Calculated properties

RuNi₃ [Pmmn], [001], [100] shear strain component = +1.12%; DFT-PBEsol; avg. NN distance rNN 2.481 Å; min. Ru–1NN distance 2.489 Å; longest Ru bond length in the first coordination shell 2.522 Å
AlB2-type tantalum diboride [P6/mmm], [112̄0], [11̄00] shear strain component = +2.25%; DFT-PBE; avg. NN distance rNN 1.991 Å; min. Ta–1NN distance 2.432 Å; longest Ta bond length in the first coordination shell 2.455 Å